First-principles data

At the r2SCAN level, wurtz-kesterite SnZnLi2S4 shows an electron mass (at 5° from the normal to the ab plane) of 0.41 m_e, an electron mass (at 5° from a) of 0.43 m_e and an electron mass (along b) of 0.66 m_e. At the r2SCAN level, trigonal Rb2SeF6 (P-3m1, No. 164) shows an electron mass (in the ab plane) of 1.4 m_e.